According to transition-state theory on HSE06-D3(BJ)//r²SCAN+rVV10 (no better than guessing on published processes), the initial uptake of AsH3 with no inhibitor on bare (100) face of germanium (asymmetric dimers, p(2×2) periodicity) versus noncrystalline SiO$_2$ carrying 4.1 OH groups per square nanometre (P$_{prec}$ = 10 Pa) (remark: r2SCAN+rVV10 missed its lab check on sticking probabilities; first steps on ideal surfaces, not a film's selectivity; one patch of a glass that a learned potential made; the limits are for a further step that takes 1 s or no time; the slab has a lower form; this approach missed its lab check on selectivity; uptake on bare Ge may be too low) has a lower limit of the log10 uptake rate ratio (bare Ge/SiO$_2$) at 400 °C of 11.9, a lower limit of the log10 uptake rate ratio (bare Ge/SiO$_2$) at 500 °C of 8.7, a lower limit of the log10 uptake rate ratio (bare Ge/SiO$_2$) at 600 °C of 6.2, an upper limit at 400 °C of log10(uptake rate on bare Ge / uptake rate on SiO$_2$) of 20.2, an upper limit at 500 °C of log10(uptake rate on bare Ge / uptake rate on SiO$_2$) of 17.7 and an upper limit at 600 °C of log10(uptake rate on bare Ge / uptake rate on SiO$_2$) of 15.8.